Computed values

Formula, Symmetry, System, Functional, Remark, Result
amorphous In-Ga-Zn oxide (In:Ga:Zn = 3:2:1), -, "O atom (bonded to 2 In and 1 Zn; 3.70 Å from the defect) at interstitial H (charge -1; as H on metal; nearest metals Zn at 1.7 Å, In at 2.0 Å, Ga at 3.0 Å, In at 3.3 Å and Zn at 3.4 Å)", LAK on r²SCAN geometries, such values missed their lab check; a learned potential made the glass; usually not the lowest form at this charge; includes a lasting rearrangement of the glass, ¹⁷O NMR quadrupolar coupling parameter C_Q 4.03 MHz
diamond cubic Si, -, "complex of Ge at a substitutional site and Te at a substitutional site, charge 0, atom: Te with 3 Si at 2.63 to 2.66 Å and 1 Ge at 2.76 Å, part of the defect", PBEsol ΔSCF on r²SCAN geometries, "such values missed their lab check, which had only other elements; one k-point can split like atoms by about 0.3 eV; less sure, as charge may have moved towards the hole", Te 3d core-level binding energy shift relative to substitutional Te on the Si site in charge state +2 -1.15 eV
pair of identically oriented GaSe monolayers stacked as AbbA BccB, -, "P = 8 GPa along the layer normal, ABC notation starting at the bottom, uppercase for anion sites", LDA, not checked against measurements, computed VBM–CBM gap 1.18 eV
Sb2Te3, R-3m, "tetradymite structure, in tension along [2-1-10], other stresses relaxed", rev-vdW-DF2, the same calculation in r2SCAN+rVV10 missed its lab check; in r2SCAN+rVV10 an instability sets in before the peak, "ideal tensile strength (ITS, first local maximum in true stress) 6.12 GPa"
"heterobilayer of ZrSSe over PtSe₂, stacked AbC AcB, with atomic planes S, Zr, Se from the bottom up in the upper layer", -, "stacking notation starts at the bottom, capitals mark anions, common in-plane lattice imposed on the layers", HSE06 on r²SCAN+rVV10 geometries, not checked against measurements, "Ev(Γ) vs. top-surface vacuum level -6.084 eV; fraction of the VBM probability density in layer 1 from the bottom 99 %; fraction of the VBM probability density in layer 2 from the bottom 1 %; EC(M) − E_vac,top -5.065 eV; projected weight of the lowest-energy conduction band state on layer 1 from the bottom 1 %; projected weight of the lowest-energy conduction band state on layer 2 from the bottom 99 %"
wurtzite AlN, "P6₃mc, #186", "Re on the Al site, total magnetic moment 1 μB for q = +3 and 2 μB for q = +2", HISS, such values missed their lab check, "structural relaxation energy of the q = +3 state from the atomic positions of the q = +2 state 0.83 eV; S (q = +3, from the q = +2 geometry) 13; accepting-mode phonon energy ħΩ for charge state +3, along the +3/+2 configuration coordinate 57 meV; structural relaxation energy of the q = +2 state from the atomic positions of the q = +3 state 0.85 eV; S (q = +2, from the q = +3 geometry) 13; accepting-mode phonon energy ħΩ for charge state +2, along the +3/+2 configuration coordinate 56 meV"
Bi-doped diamond (Fd-3m) with [Bi] = 1.4×10²¹ cm⁻³ (0.781 at.% on C sites), -, "periodic charge-neutral doping, pristine r2SCAN lattice constants, SOC not included", LAK on r²SCAN geometries, not checked against measurements; its carriers are neither clearly free nor bound, mean energy of the majority-spin Bi s level in the conduction band (above the valence band edge) 4.48 eV; bottom of the majority-spin Bi s level in the conduction band (above the valence band edge) 4.11 eV; top of the majority-spin Bi s level in the conduction band (above the valence band edge) 4.64 eV; filling of the majority-spin Bi s level in the conduction band 52 %; share on Bi of the majority-spin Bi s level in the conduction band 33 %
Ru diffusion in bulk Cu, -, -, PBEsol, the same calculation in r2SCAN missed its lab check, "Ea (diffusion, incl. any defect formation) 2.56 eV"
α-quartz SiO2, P3221, "Al on Si's site next to C on Si's site, net spin 2 μB at charge +1 and 1 μB at charge 0", HSE06, -, mass-weighted displacement ΔQ between charge states +1 and 0 2.10 amu^½ Å; ΔR_max between charge states +1 and 0 0.20 Å
the reactant complex of the gas-phase protolysis In(NH2)Cl2 + NH3 → In(NH2)2Cl + HCl, -, singlet, PW6B95-D3(BJ)//ωB97X-D3(BJ), not checked against measurements, "enthalpy minus the summed enthalpies of the isolated reactants, all at 298 K -97.1 kJ mol⁻¹"
initially clean amorphous Al₂O₃ after adsorption of 7.2 HCl/nm², -, "removal of one surface atom as H2O(g), A = 1.11 nm² per surface cell", rev-vdW-DF2//r²SCAN+rVV10, "not checked against measurements; a rebuilt layer, which a real surface needn't reach; an upper bound; one patch of a glass that a learned potential made", "lowest removal energy found among the sites, with any ligands supplied by the surface 1.06 eV"
diamond-cubic Ge, "Fd3̄m, #227", "complex of Sb at a substitutional site and an interstitial F atom, at the measured lattice, charge 0, atom: F with 1 Sb at 2.31 Å and 9 Ge at 2.49 to 2.92 Å, part of the defect", r2SCAN, -, ground-state Bader charge of F -0.85 e
bare non-crystalline HfO₂, -, "recoil ejection of O from the surface, single recoil event of 11.48 eV, O knocked outward at 0° to the surface normal, starting 2.20 Å below the highest atom, 4 O-Hf bonds to the substrate, 1.19 nm² supercell at 0 K", r²SCAN molecular dynamics, a learned potential made the glass, sphere-integrated magnetic moment on the O after 4.64 fs 0.00 μB; sphere-integrated magnetic moment on the O after 9.56 fs 0.00 μB; sphere-integrated magnetic moment on the O after 14.14 fs 0.00 μB; sphere-integrated magnetic moment on the O after 20.7 fs 0.53 μB; sphere-integrated magnetic moment on the O after 28.84 fs 0.99 μB; sphere-integrated magnetic moment on the O after 36.77 fs 1.07 μB
reaction Rh(acac)(cod)* → Rh(cod)* + acac* on Rh(111) precovered with 5.7 CO per nm², -, "1.57 nm² cell, acac: acetylacetonate, cod: 1,5-cyclooctadiene", harmonic transition-state theory on optB88-vdW//rev-vdW-DF2, "the same calculation in rev-vdW-DF2 missed its lab check on clean surfaces' barriers; DFT didn't follow the whole path; may be too fast, as any rise to the separated fragments isn't counted", "log₁₀ of the forward rate constant kf (s⁻¹) at 200 °C 10.5; log₁₀ of the forward rate constant kf (s⁻¹) at 300 °C 11.3; log₁₀ of the forward rate constant kf (s⁻¹) at 400 °C 11.8; log10 of the probability of reaction per impinging gas molecule at 300 °C, provided the layer does not block it 0.0"
α-GaN, -, "complex of O on the N site and Zn on the Ga site, minimum-energy configuration at every charge state", HSE06, not checked against measurements, "P_min (q = 0), lowest principal value of the elastic dipole tensor Pij (P > 0 for expansion) 1.8 eV; intermediate principal elastic dipole component, charge 0 (sign convention: positive = expansive) 2.1 eV; highest principal component of the elastic dipole tensor, P_max (charge state 0, positive for expansion of the host) 2.5 eV"
the reaction W(C6H6)2(g) + 6 H2O(g) → W(s) + C6H6(g) + 6 CO(g) + 9 H2(g), -, -, optB88-vdW//rev-vdW-DF2, "this method missed its lab check, putting depositions too far uphill", electronic energy of reaction 6.91 eV; reaction free energy at 200 °C with each gas at 1 bar -0.83 eV; reaction free energy at 300 °C with each gas at 1 bar -2.04 eV; reaction free energy at 400 °C with each gas at 1 bar -3.27 eV
anatase TiO₂(001) surface hydroxylated with 4.7 singly coordinated (terminal) OH per nm², -, "reaction O-H* + TiCp(OMe)3 → O-Ti(C5H5)(OMe)2* + MeOH (first ligand exchange), lateral cell area of 1.28 nm²", r²SCAN+rVV10, not checked against measurements, "ΔE_ads before reaction (negative if bound) -1.40 eV; ΔE_rxn from the separated reactants to the separated products -0.54 eV; energy of the separated products relative to the separated reactants, at the best site found -0.98 eV; energy of the adsorbed products relative to the separated reactants, before desorption -1.01 eV; energy cost of desorbing the gaseous product from the surface 0.47 eV"
amorphous InGaO_x (In/Ga = 1/1), -, "Ga atom (bonded to 4 O; to 5 O without the defect; 3.49 Å from the defect) at interstitial H (charge -1; as a hydroxyl; nearest metals Ga at 2.6 Å, In at 2.6 Å, In at 2.6 Å, Ga at 3.1 Å and In at 3.2 Å)", HSE06 on r²SCAN geometries, "such values missed their lab check; a learned potential made the glass; it may ionize in a larger cell; metals trap two of the electrons, and in HSE06 such forms are almost never as stable as charge +1; includes a lasting rearrangement of the glass", nuclear quadrupole coupling constant C_Q of ⁷¹Ga -22.2 MHz
ZrSSe (Se-Zr-S from the bottom) on ZrS₂ bilayer with the top layer displaced halfway from the AbC AcB toward the AbC BaC stacking, -, "stacking notation starts at the bottom, capitals mark anions, common in-plane lattice imposed on the layers", optB86b-vdW, not checked against measurements, electrostatic potential offset between vacuum plateaus (top minus bottom) 28.0 mV
MoO₂F₂* dissociation to MoOF₂* + O* on Si/Mo(110) with 10.7 Si atoms/nm², -, lateral cell area: 1.12 nm², harmonic transition-state theory on rev-vdW-DF2, "this method missed its lab check on clean surfaces' barriers; the surface itself rearranges; an adsorbed state may be short-lived; the barrier may be too high, as the path starts above the reactants' lowest state; may be too fast, as any rise to the separated fragments isn't counted", log₁₀ of the forward rate constant kf (s⁻¹) at 200 °C 1.3; log₁₀ of the forward rate constant kf (s⁻¹) at 300 °C 3.4; log₁₀ of the forward rate constant kf (s⁻¹) at 400 °C 4.8
amorphous GaZnO_x (Ga/Zn = 2/1), -, "O atom (bonded to 3 Ga; 1.66 Å from the defect) at an O vacancy with one H 3.4 Å away (charge +1; as H on metal; the missing O was bonded to 2 Ga and 1 Zn; the metals nearest to the vacant site are Ga at 1.7 Å, Ga at 2.0 Å, Zn at 2.1 Å, Ga at 3.3 Å and Zn at 3.4 Å)", LAK on r²SCAN geometries, such values missed their lab check; a learned potential made the glass, ¹⁷O NMR quadrupolar coupling parameter C_Q 6.91 MHz
N_O defect near the interface between amorphous Al₂O₃ and the amorphous InGa₃Zn₂O₈ beneath it, -, "site with 2 Al and 1 Ga neighbors in amorphous Al₂O₃, 1.8 Å away from interface 1", HSE06, one site in one model; includes a wider rearrangement of the stack; this method missed its lab check, "Hubbard U of the defect level, U_eff, with q = +1 as the middle charge state 0.09 eV"
reaction Ni(tmeda)* → Ni(CH3N(CH2)CH2CH2N(CH3)CH3)* + H* on Al-terminated NiAl(100), -, tmeda: tetramethylethylenediamine, optB88-vdW//rev-vdW-DF2, "the same calculation in rev-vdW-DF2 missed its lab check; the barrier may be too low, as DFT didn't follow the whole path", "intrinsic activation energy of the surface step, from the adsorbed reactant 1.28 eV"
Ru(0001) with a (2×2) O adlayer at quarter-monolayer coverage in hcp hollows, -, "band of the antisymmetric deformation of CH3 bonded to C (2 modes per cell) at the reacting site after the step Pt(MeCp)Me3 → Pt(MeCp)Me2* + Me*, A_cell = 1.0 nm²", rev-vdW-DF2, such values missed their lab check in r2SCAN+rVV10; the product may have lower forms, intensity-weighted mean harmonic frequency 1433 cm^-1
an O vacancy in amorphous In-Hf-Zn oxide (In:Hf:Zn = 3:1:2), -, mean over sites, HISS, "a learned potential made the glass; leaves out levels buried in the valence band, so may be too shallow; some of its traps are shallow in r2SCAN, and may ionise in a larger cell", "ε_def − E_CBM (occupied Kohn-Sham level), q = 0 -1.85 eV"
interface model 2 of SiO₂ on Si(001), -, "Si dangling bond (backed by three Si, a centre of the Pb family) near the interface, 1.2 Å into the Si from interface 2, total charge 0, reaction: Si-H + NH3 → Si-NH2 + H2", r2SCAN, one path at one site in one model; the bonds that change differ from those named; the products have a lower arrangement; not checked against measurements, final-state energy minus the summed energies of the separate neutral passivated site and gas-phase NH₃ molecule 1.39 eV
amorphous Ga₂O₃ (a-Ga₂O₃), -, "O atom (bonded to 2 Ga at 1.79 to 1.82 Å), no defects, quench #6", r²SCAN with semicore states, "such values missed their lab check; a learned potential made the glass; the sign means little, as η is near 1", ¹⁷O NMR quadrupolar coupling parameter C_Q -4.66 MHz
zinc-blende Si₀.₅Ge₀.₅, -, "complex of B on the Ge site and an interstitial F atom, an ordered alloy, charge -1, spin 1/2, about Cs symmetry, nucleus: Ge with 1 F at 2.24 Å and 3 Si at 2.35 to 2.36 Å, with the most spin", r²SCAN on HSE06 geometries, this charge is never the stable one; probably depends on the cell's size, spin density integrated over the atom's Voronoi cell 0.295 electrons
reaction AlCpI2* → AlI2* + (Cp)* on Al/Rh-terminated RhAl(110), -, -, harmonic transition-state theory on RPBE//rev-vdW-DF2, "the barrier may be far too high, as the path may not begin at the reactant's lowest pose; only an estimate, as no saddle converged", reactive sticking coefficient at 300 °C (log10) -0.9
cubic SrTiO₃ (Pm-3m) with Mo at 3.7% of the Ti positions and a dopant density of 6.2 × 10²⁰ /cm³, -, "periodic array of neutral dopants, at the undoped r2SCAN lattice, site symmetry 4/mmm, no spin-orbit coupling", r2SCAN, "not checked against measurements; another form is close in energy, and other methods may prefer it; its carriers are neither clearly free nor bound; the conduction band edge is ill-defined", "shift ΔE of the lowest CBM-derived majority-spin level upon doping -0.534 eV; share of spectral weight held by the lowest level resulting from the splitting of the majority-spin CBM 21 %; ΔE on doping (2nd-lowest sublevel of the split CB edge, majority spin) -0.268 eV; second-lowest split CB-edge level spectral weight, majority spin 15 %; shift on doping of the third-lowest level of the split conduction band edge (majority spin) 0.048 eV; spectral weight of the third-lowest level into which the conduction band edge splits, majority spin 58 %"
hexagonal La2O3, P-3m1, "Hf on La's site next to N on O's site, charge 0, at a 4-fold site of O, C3v symmetry, local vibrational mode: the 3rd highest of 3, mostly of atoms other than the defect's N, 2-fold degenerate", r2SCAN, "its lab check passed, but had no case like this; may lie within the host's longitudinal optical band", mode frequency (harmonic) 568 cm^-1; harmonic wavenumber after ¹⁴N → ¹⁵N isotopic substitution at the defect N atom 567 cm^-1
reaction Co(Me-amd)2(g) + 4 O2(g) → Co(s) + 4 CO2(g) + 4 HCN(g) + 7 H2(g), -, "Me-amd: N,N'-dimethylacetamidinate", r²SCAN+rVV10//rev-vdW-DF2, "this method missed its lab check, putting depositions too far uphill", electronic energy of reaction -8.07 eV; reaction free energy at 200 °C with each gas at 1 bar -15.74 eV; reaction free energy at 300 °C with each gas at 1 bar -17.01 eV; reaction free energy at 400 °C with each gas at 1 bar -18.30 eV